First-principles data

compound; case; functional; remark; segregation energy relative to a substitutional site in bulk Cu (negative = favorable segregation) [eV]
Co at the Σ13 (431)[-111] symmetric tilt grain boundary in fcc Cu; substituting for Cu 2.8 Å from the boundary plane, one solute atom per 0.98 nm²; r²SCAN; this method missed its lab check; 0.01